Calculated properties

crystal & space group & method & average nearest-neighbor distance around Te (CN = 9) [angstrom] & average nearest-neighbor distance around S (CN = 9) [angstrom] \\
\hline
Sc6TeSSe & Cm, monoclinic & DFT (r2SCAN) & 3.055 & 2.875 \\